First-principles data

* ordered SrHf0.5Ti0.5Se3 [P4mm, #99], at 1.5 GPa: SCAN DOS within ~0.2 eV of EF 0.135 states/eV per atom
* Sc5Ag4In [P4/mmm, #123], +2.25% biaxial strain in the (001) plane: WC DOS within ~0.2 eV of EF 0.928 states/eV per atom
* MnFePt3Ni3 [C2/m, #12]: r2SCAN-L DOS within ~0.2 eV of EF 0.633 states/eV per atom, spin polarisation near the Fermi level -38.25 %, largest atomic spin magnetic moment 3.608 μB
* ordered Ge0.8Si0.2C [R3m, #160]: TPSS DOS within ~0.2 eV of EF 0.156 states/eV per atom
* potassium hexabromoosmate (K2OsBr6) [Fm-3m, #225], +2% uniaxial strain along [111], other dimensions held: DFT (PBEsol) DOS within ~0.2 eV of EF 0.541 states/eV per atom, spin polarisation near the Fermi level -97.18 %, largest atomic spin magnetic moment 1.290 μB, E_strain 0.708 meV atom⁻¹, uniaxial normal stress (compression negative) 0.509 GPa
* In3BiTe4 [I4/mmm, #139]: DFT (PBEsol) (remark: doubtful) DOS within ~0.2 eV of EF 0.547 states/eV per atom
* AlTi2NbN4 [R3m, #160]: TASK DOS within ~0.2 eV of EF 0.269 states/eV per atom
* ScAgSi2 [P4/nmm, #129]: DFT (PBEsol) DOS within ~0.2 eV of EF 0.454 states/eV per atom, GH 54.65 GPa, polycrystalline Young's modulus (Hill) 139.0 GPa, stiffness matrix element C11 166.0 GPa, stiffness matrix element C12 99.84 GPa, stiffness matrix element C13 60.57 GPa